crystal  space group  system  method  remark  result
beta-Ga2O3  C2/m, no. 12  gallium-site vacancy adjacent to aluminum at the gallium position, charge -1, spin 1, on the Ga site with 4 O at a mean 1.84 Å and the Ga site with 4 O at a mean 1.84 Å, about C2h symmetry, nucleus: Ga with 6 O at 1.92 to 2.11 Å, 3.46 Å from the atom with the most spin, mean of 2 alike  DD-PBE0 on HSE06 geometries  -  quadrupole coupling eQVzz/h of ⁶⁹Ga 13.2 MHz; net spin on the atom (in its Voronoi cell) -0.001 electrons
wurtzite GaN  -  gallium-site vacancy adjacent to germanium at the gallium position, charge 0, spin 1, about C1 symmetry, nucleus: Ga with 4 N at 1.92 to 1.95 Å, 1.92 Å from the atom with the most spin, the higher in isotropic coupling's size of 2 such  PBEsol on HSE06 geometries  -  quadrupole coupling eQVzz/h of ⁶⁹Ga 10.4 MHz; net spin on the atom (in its Voronoi cell) 0.000 electrons
monoclinic InGaZnO4  P2/m, no. 10  sulfur at the oxygen position, Ga and Zn ordered in rows, charge +1, spin 1/2, on the O site with 2 Ga and 2 Zn at a mean 2.03 Å, about Cs symmetry, nucleus: Ga with 3 O at 1.82 to 1.89 Å and 1 S at 2.25 Å, 2.25 Å from the atom with the most spin, mean of 2 alike  hybrid DFT (HSE06)  this charge is never the stable one; the sign means little, as η is near 1  quadrupole coupling eQVzz/h of ⁶⁹Ga -29.0 MHz; field-gradient asymmetry η 0.94